Simulation summary

1. dissociation of adsorbed SiCl<sub>4</sub> into adsorbed SiCl<sub>3</sub> and Cl on the F-covered, Si-terminated Mo<sub>3</sub>Si(110) surface (14.8 F nm⁻²), lateral cell area: 1.35 nm²: harmonic transition-state theory on r2SCAN+rVV10//rev-vdW-DF2 (remark: the same calculation in rev-vdW-DF2 missed its lab check on clean surfaces' barriers; the layer has a lower arrangement that the search missed; the barrier may be too high, as the path starts above the reactants' lowest state; the surface itself rearranges; the layer rearranges into a higher form than its reference, and a lower one may exist; may include a further rebuilding of the surface; no saddle was found on the path) log10 of the reactive sticking probability at 300 °C, assuming no blocking by the layer -18.4
2. bixbyite Y<sub>2</sub>O<sub>3</sub>, Hf<sub>Y</sub>-H<sub>i</sub> associate, charge +1, spin 1/2, on the Y site with 6 O at a mean 2.28 Å, about C1 symmetry, nucleus: Hf with 6 O at 2.11 to 2.12 Å, part of the defect, 4.42 Å from the atom with the most spin: DD-PBE0 on HSE06 geometries (remark: this charge is never the stable one; the isotropic part lacks core polarization) isotropic hyperfine coupling constant of ¹⁷⁷Hf 5.16 MHz, dipolar ¹⁷⁷Hf hyperfine coupling constant T (A∥ = a<sub>iso</sub> + 2T) 0.56 MHz
3. rutile TiO<sub>2</sub> with 4 P_Ti + 1 V_Ti per 12 f.u., lowest-energy configuration in the search, zero-stress geometry, symmetry C2, a ≤ b along the parent rutile axes: r2SCAN+rVV10 (remark: this method missed its lab check; the rutile cell is partly reconstructed; undoped rutile TiO2 comes out much too soft) a-axis soft-mode frequency 200 cm-1, frequency of the soft mode polarized along b 312 cm-1, soft-mode frequency ω<sub>s</sub> in the c direction 203 cm-1, fraction of the a-axis ionic permittivity due to the soft mode 0.15, soft-mode fraction of the ionic dielectric constant along b 0.24, proportion of the ionic dielectric response along c arising from the soft phonon 0.14
4. silver interstitial in amorphous SiBCN with 8% hydrogen, -1 charge state, Fermi level at the middle of the gap, averaged over supercells using the most stable site in each: r2SCAN+rVV10 on r2SCAN geometries (remark: not checked against measurements; the glass is a bond-switching model; the guest binds to a flaw of the glass in some cells) insertion energy relative to bulk Ag 0.65 eV, dissolution energy with respect to a free Ag atom -2.52 eV
5. isolated Bi adatom on θ-TaN (0001) whose next N sites are all taken by NH: transition-state theory on RPBE (remark: the same calculation in r2SCAN+rVV10 missed its lab check on barriers; it may desorb before it hops; it has partly or wholly broken a bond of the surface; an idealized termination; the prefactor is assumed, and may be tenfold off) per-path rate constant for hopping in the lowest-barrier direction at 25 °C 3.6e-08 s⁻¹, per-path rate constant for hopping in the lowest-barrier direction at 100 °C 0.00053 s⁻¹, per-path rate constant for hopping in the lowest-barrier direction at 250 °C 32 s⁻¹, per-path rate constant for hopping in the lowest-barrier direction at 400 °C 15000 s⁻¹
6. antipolar orthorhombic (Pbca) ZrO2 with Al on 6.25% of the cation sites and Ta on 6.25% of the cation sites, clamped to the polar phase's (001) plane at 0% biaxial strain, in its own lowest orientation, one quasi-random Zr28Al2Ta2O64 cell: GGA-PBEsol (remark: not checked against measurements) shortest edge length of the pseudo-cubic unit cell 4.981 angstrom, pseudocubic lattice parameter b<sub>pc</sub>, with a<sub>pc</sub> ≤ b<sub>pc</sub> ≤ c<sub>pc</sub> 5.012 angstrom, longest pseudocubic lattice parameter 5.257 angstrom
7. TiN (Fm-3m, #225), Ca<sub>Ti</sub> center: optB86b-vdW on r2SCAN geometries (remark: not checked against measurements) solution energy of Ca relative to bulk Ca and bulk Ti 2.17 eV
8. TiAl<sub>3</sub> (I4/mmm, #139), interstitial I (I<sub>i</sub>) diffusion, at the energy minimum I displaces one Al atom and sits on its lattice site: RPBE on rescaled r2SCAN geometries (remark: not checked against measurements; the lowest interstitial has a host atom off its site, which may take a high barrier to reach; a lower, broken-up form of the interstitial isn't counted; the small cell strains the saddle, raising its energy; a lower path may have been missed; reaching this path from the most stable site may cost more) diffusion barrier in the (001) plane without zero-point correction 2.11 eV, activation energy for migration in the (001) plane including r2SCAN zero-point energy 2.10 eV
9. GaP (F-43m), Si on Ga's site at the Ga core of the 90° Shockley partial, Burgers vector 1/6⟨112⟩, line along ⟨110⟩, glide plane (111), core structure: glide set, with the double-period reconstruction, one defect per 15.4 Å of line: r²SCAN (remark: this method missed its lab check in Si; includes the potential of a charged line, which depends on the cell) defect–dislocation binding energy at E<sub>F</sub> = E<sub>V</sub> + 0.45 eV, positive for attraction 0.75 eV, defect–dislocation binding energy at E<sub>F</sub> = E<sub>V</sub> + 1.27 eV, positive for attraction 0.75 eV
10. H-passivated InN(0001), except at the reaction site, reaction Cl* + H* → HCl(g) (recombinative desorption) at two neighbouring top atoms (In-Cl and In-H), 0.75 ML H coverage, 1.30 nm² surface cell: rev-vdW-DF2//r2SCAN+rVV10 (remark: not checked against measurements) reaction energy ΔE<sub>r</sub> to the isolated products 1.67 eV
11. amorphous In-Ga-Zn-O (In:Ga:Zn = 3:1:1), In atom (bonded to 5 O; 3.49 Å from the defect) at an O vacancy (charge +2; the missing O was bonded to 4 In; nearest metals In at 2.2 Å, In at 2.4 Å, In at 2.5 Å, In at 2.8 Å and Zn at 3.3 Å): LAK on r2SCAN geometries (remark: such values missed their lab check, which had only other elements; a learned potential made the glass; includes a lasting rearrangement of the glass) ¹¹⁵In nuclear quadrupole coupling constant (C_Q) -350 MHz
12. amorphous gallium-zinc oxide (5:1 Ga:Zn), Zn atom (bonded to 4 O; 3.50 Å from the defect) at interstitial H (charge -1; as H on metal; nearest metals Ga at 1.5 Å, Ga at 2.7 Å, Ga at 2.8 Å, Ga at 3.2 Å and Zn at 3.4 Å): LAK on r2SCAN geometries (remark: such values missed their lab check; a learned potential made the glass; usually not the lowest form at this charge; the sign means little, as η is near 1) C_Q (e²qQ/h) of ⁶⁷Zn -19.9 MHz
13. amorphous indium-gallium oxide (1:5 In:Ga), O atom (neighbours Ga at 1.88 Å (which has 4 O), Ga at 2.08 Å (6 O), In at 2.25 Å (6 O), In at 2.40 Å (6 O)), quenched sample no. 2, free of defects, convolved with a 1 eV broadening function, energies calibrated on the observed peak of ZnO: r2SCAN with a full core hole (remark: not checked against measurements; a learned potential made the glass) maximum cross-section σ<sub>max</sub> of the 1st of 4 O K-edge absorption peaks 1.33 Mb, peak absorption cross section at the oxygen K edge (2nd peak out of 4) 0.64 Mb, oxygen K-edge X-ray absorption cross section at peak 3 of 4 0.68 Mb, O K-edge NEXAFS peak height (absolute cross section, 4th of 4 peaks) 0.66 Mb
14. Cl-substituted hexagonal La<sub>2</sub>O<sub>3</sub>(0001), initially bare, with 3.3 O per nm² each swapped for 2 Cl, reaction O(surface) + 2 HCl(g) → 2 Cl(surface) + H2O(g), A = 1.20 nm² per surface cell: HSE06//r2SCAN+rVV10 (remark: not checked against measurements; a rebuilt layer, which a real surface needn't reach) mean ΔE<sub>rxn</sub> from zero up to this coverage -3.10 eV, mean reaction energy between 1.7 nm⁻² and this coverage -3.66 eV
15. the gas-phase protolysis Al(CH3CH(CH3)O)(CH3)2 + CH3OH → Al(CH3CH(CH3)O)(CH3O)(CH3) + CH4: ωB97X-D3(BJ) d(Al–O) of the new bond in the first product 1.69 angstrom, Mayer bond order (MBO) of the newly formed Al–O bond in the first product 1.16, Hirshfeld charge q(Al) in the first product 0.64 e, new H–C bond length in the second product 1.10 angstrom, Mayer bond order of the second product's new hydrogen–carbon bond 1.00
16. bare monoclinic HfO2(-111), ligand transfer O* + SiF4 → O-SiF3* + F*, which hands F to a top Hf atom (originally bonded to 6 O), 1.31 nm² cell: ωB97M-V//r2SCAN+rVV10 (remark: not checked against measurements) ΔE<sub>ads</sub> before reaction (negative if bound) -2.14 eV, reaction energy from the separated reactants to the product -2.08 eV, lowest reaction energy found among the sites, separated reactants to product -2.24 eV
17. 3-atom Rh cluster on clean Ge(100), p(2×2) asymmetric-dimer reconstruction, most stable structure found, including reactions with the surface: rev-vdW-DF2 (remark: the same calculation in r2SCAN+rVV10 missed its lab check; an atom lies within the surface; the lowest form lies wholly beneath the top layer; it reacts with the surface, and a lower structure may well be missing) average adatom–adatom binding energy per atom of the cluster, isolated-adatom reference (positive = attractive) -0.17 eV, per-atom energy with the bulk metal as zero -0.25 eV
18. Rh(111) surface step H<sub>2</sub>O<sub>2</sub>(a) → OOH(a) + H(a) (1.9 MeCp/nm² preadsorbed), lateral cell area: 1.57 nm²: RPBE//rev-vdW-DF2 (remark: any barrier to entering the layer is left out) E<sub>TS</sub> relative to the gas-phase reactant 0.56 eV
19. amorphous gallium-zinc oxide (1:2 Ga:Zn), O atom (bonded to 3 Zn; 2.80 Å from the defect) at interstitial H (charge -1; as a hydroxyl; nearest metals Zn at 2.4 Å, Zn at 2.5 Å, Ga at 2.6 Å, Zn at 2.7 Å and Ga at 3.2 Å): HSE06 on r2SCAN geometries (remark: such values missed their lab check; a learned potential made the glass; the structure isn't a minimum in HSE06; metals trap two of the electrons, and in HSE06 such forms are almost never as stable as charge +1; includes a lasting rearrangement of the glass) ¹⁷O C_Q 4.64 MHz
20. amorphous In-Ga-Zn-O (In:Ga:Zn = 2:3:1), In atom (with a share of the trapped electrons; neighbours O at 2.12, 2.25, 2.26 and 2.37 Å; nearest metal Ga at 2.51 Å; 3.59 Å from the defect) at interstitial H (charge -1; as a hydroxyl; nearest metals Zn at 2.3 Å, Zn at 2.4 Å, In at 2.6 Å, Ga at 2.6 Å and Ga at 2.7 Å): r²SCAN (remark: a learned potential made the glass; metals trap two of the electrons, and in HSE06 such forms are almost never as stable as charge +1; includes a lasting rearrangement of the glass) defect-induced increase in the s-electron population of the atom's sphere 0.17
21. hydroxylated wurtzite ZnO(0001), with 5.6 bridging OH per nm², Si atom (in SiH3; bonded to 3 H, and to O of the surface) of the adsorbed product of the step O-H* + SiH3(NiPr2) → O-SiH3* + HNiPr2, coverage 0.92 per nm²: HSE06 ΔSCF on r2SCAN+rVV10 geometries (remark: its lab check passed, but had no case like this; the slab has an unscreened polarization field; the slab's own field lowers the top's lines by roughly 0.2 eV against the substrate's; the product may have lower forms) Si 2p3/2 core-level binding energy (CLBE, from the surface's pre-adsorption vacuum level, aligned to one measured peak) 104.72 eV
22. gas-phase oxygen transfer NbHCp2 + N2O → NbH(O)Cp2 + N2: PBE0-D3(BJ)//ωB97X-D3(BJ) (remark: the same calculation in ωB97M-V missed its lab check on activation energies; a far lower saddle may exist) enthalpic barrier at 298 K from infinitely separated reactants along the triplet reaction path -21.8 kJ/mol
23. parallel bilayer of CdI2-type ZnCl2 on GaS midway between AbbA BcA and AbbA CaB stacking, bottom-up stacking notation, uppercase anions, strained into a commensurate 1×1 cell: rev-vdW-DF2 (remark: not checked against measurements) stacking energy relative to AbbA BcA 11.09 meV per unit cell, interlayer separation measured between the facing planes of atoms 3.221 angstrom, Δφ (electrostatic potential in vacuum, above minus below) 68.7 mV
24. ZrSi<sub>2</sub> (Cmcm, #63), Os<sub>Zr</sub> center: RPBE on r2SCAN geometries (remark: not checked against measurements) solution energy of Os relative to bulk Os and bulk Zr 3.17 eV
25. surface step CH<sub>3</sub>NC(CH<sub>2</sub>)NCH<sub>2</sub>* → CH<sub>3</sub>NC(CH<sub>2</sub>)N* + CH<sub>2</sub>* on aluminum/copper-terminated θ-CuAl<sub>2</sub>(101): rev-vdW-DF2 (remark: this method missed its lab check) transition-state energy relative to the adsorbed reactant 1.30 eV
26. cassiterite (SnO<sub>2</sub>), N<sub>O</sub>-Zn<sub>Sn</sub> associate, charge -2, spin 1/2, about C2v symmetry, nucleus: Sn with 6 O at 2.02 to 2.07 Å, 4.72 Å from the atom with the most spin: HSE06 net unpaired spin inside the atomic Voronoi polyhedron -0.001 electrons, s-orbital spin population in the atom's PAW sphere -0.001 electrons, PAW-sphere p spin population of the atom -0.001 electrons
27. amorphous Ga-Zn oxide (Ga:Zn = 2:1), Ga atom (bonded to 4 O; 3.68 Å from the defect) at an O vacancy holding one H (charge +1; as H on metal; the missing O was bonded to 2 Ga and 1 Zn; nearest metals Ga at 1.7 Å, Zn at 3.0 Å, Ga at 3.0 Å, Ga at 3.2 Å and Ga at 3.5 Å): LAK on r2SCAN geometries (remark: such values missed their lab check; a learned potential made the glass; includes a lasting rearrangement of the glass) nuclear quadrupole coupling constant C_Q of ⁷¹Ga -15.5 MHz
28. ordered In<sub>0.25</sub>Al<sub>0.75</sub>P (P-43m, #215), Sr<sub>Al</sub> center, atomically ordered alloy, each species in equilibrium with its pure elemental phase: HSE06 (remark: not checked against measurements) defect formation energy at mid-gap 1.45 eV, ground-state defect charge for E<sub>F</sub> − E<sub>V</sub> = E<sub>g</sub>/2 -1 e, charge-state +1 formation energy (E<sub>F</sub> at the VB maximum) 1.96 eV, charge-state 0 formation energy (E<sub>F</sub> at the VB maximum) 2.00 eV, charge-state -1 formation energy (E<sub>F</sub> at the VB maximum) 2.65 eV
29. zinc-blende GaAs (F-43m), Zn on Ga's site next to a vacancy of As, charge +1, spin 1/2, about Cs symmetry, nucleus: As with 4 Ga at 2.45 to 2.47 Å, 2.46 Å from the atom with the most spin, mean of 2 alike: r2SCAN on HSE06 geometries (remark: this charge is never the stable one; the isotropic part lacks core polarization; in a test radical the isotropic part was over 25% off the all-electron value) ⁷⁵As isotropic hyperfine coupling constant a<sub>iso</sub> 34.9 MHz, b(⁷⁵As) (anisotropic hf term, A∥ = a + 2b) 13.0 MHz
30. amorphous In-Ga-Zn-O (In:Ga:Zn = 5:1:3), Zn atom (bonded to 5 O; 3.41 Å from the defect) at interstitial H (charge +1; as a hydroxyl; nearest metals Ga at 2.5 Å, In at 2.6 Å, In at 2.6 Å, In at 2.9 Å and In at 3.1 Å): HSE06 on r2SCAN geometries (remark: such values missed their lab check; a learned potential made the glass) C_Q (e²qQ/h) of ⁶⁷Zn -14.3 MHz
31. germanium on the zinc site with added hydrogen near the interface of a-HfO<sub>2</sub> on a-InGaZn<sub>4</sub>O<sub>7</sub>, 1.7 Å into the a-InGaZn<sub>4</sub>O<sub>7</sub> from interface 1: HISS (remark: one site in one model; shallow levels aren't counted) most stable charge state over the full E<sub>F</sub> range of the a-InGaZn<sub>4</sub>O<sub>7</sub> bandgap 3 e
32. slab model of the orthorhombic Pca21 Hf<sub>0.5</sub>Zr<sub>0.5</sub>O<sub>2</sub> (010) surface (free-standing, 6 cation layers), polar axis c, Hf and Zr in alternate planes, 2×1 cell, bare, doped with 2 Gd for Hf and 1 O vacancy per 53 Å² cell, dopants in the outermost cation layer: one-shot HSE06 on r2SCAN+rVV10 orbitals and geometries (remark: not checked against measurements) dopant solution energy (bixbyite Gd<sub>2</sub>O<sub>3</sub> consumed, monoclinic HfO<sub>2</sub> formed) -0.043 eV per Gd